According to optB88-vdW, the ordered Zr0.2Ti0.8(001) surface in I4/m, tetragonal (d_slab = 8.3 Å) has a density of states within about 0.2 eV of the Fermi energy of 1.923 states/eV per atom.

According to optB88-vdW, the (0001) surface of BaPb3 in R-3m (14.3 Å film) (remark: doubtful) has a density of states within about 0.2 eV of the Fermi energy of 0.526 states/eV per atom.

At the r²SCAN level, the MgSr4Ba5(101) surface in P4/mmm, tetragonal (d_slab = 12.9 Å) (remark: doubtful) shows a density of states within about 0.2 eV of the Fermi energy of 1.600 states/eV per atom.

According to GGA-PBEsol, the PdRhHf4(100) surface in Cmmm, orthorhombic (d_slab = 4.6 Å) has a density of states within about 0.2 eV of the Fermi energy of 1.125 states/eV per atom.

At the GGA-PBEsol level, the (10-10) surface of Hf3Rh2NiGa3 in P-62m (18.4 Å film) shows a density of states within about 0.2 eV of the Fermi energy of 0.599 states/eV per atom.

At the r²SCAN level, the (100) surface of Hf6FeNi in I4/mmm (11.2 Å film) shows a density of states within about 0.2 eV of the Fermi energy of 0.905 states/eV per atom.

According to GGA-PBEsol, the Au2La3Si4(010) surface in C2/m, monoclinic (d_slab = 4.2 Å) has a density of states within about 0.2 eV of the Fermi energy of 0.567 states/eV per atom.

According to GGA-PBEsol, YGeS in I4/mmm, tetragonal has a density of states within about 0.2 eV of the Fermi energy of 0.330 states/eV per atom, a GH of 55.10 GPa, a Young's modulus (Voigt–Reuss–Hill average) of 136.6 GPa, an elastic stiffness constant C11 of 179.5 GPa, an elastic stiffness constant C12 of 67.00 GPa and an elastic stiffness constant C13 of 37.58 GPa.

According to r²SCAN+SOC, the (110) surface of HgGeSb2 in I-42d (6.7 Å film) has a density of states within about 0.2 eV of the Fermi energy of 0.158 states/eV per atom.

According to HSE, a (001) film of LaZn2In (about 8 Å thick (on the ordered crystal's own axes), with Sn for the outermost In) has a density of states within about 0.2 eV of the Fermi energy of 0.211 states/eV per atom.

At the r²SCAN+SOC level, the Sn4Ag3(001) surface in C2/m, monoclinic (d_slab = 5.5 Å) shows a density of states within about 0.2 eV of the Fermi energy of 0.502 states/eV per atom.

At the vdW-DF-C09 level, the Al2SrH2(11-20) surface in P-3m1, trigonal (d_slab = 11.3 Å) shows a density of states within about 0.2 eV of the Fermi energy of 0.354 states/eV per atom.

According to r²SCAN+SOC, CuIrTi4 in P4/mmm, tetragonal has a density of states within about 0.2 eV of the Fermi energy of 0.505 states/eV per atom.

According to HSEsol, the Pd3Sb2(010) surface in Ibam, orthorhombic (d_slab = 10.9 Å) has a density of states within about 0.2 eV of the Fermi energy of 0.351 states/eV per atom.

According to HISS, a (001) film of Co2Pt (about 11 Å thick) (remark: doubtful: the run may have ended in a false, metastable or unconverged electronic or spin state) has a density of states within about 0.2 eV of the Fermi energy of 0.326 states/eV per atom, a spin polarization near EF of -43.45 % and a max. atomic spin moment ms of 2.349 μB.

At the SOGGA level, MnFe2Co3 in Cmmm shows a density of states within about 0.2 eV of the Fermi energy of 1.214 states/eV per atom, a spin polarization near EF of -14.08 % and a max. atomic spin moment ms of 2.534 μB.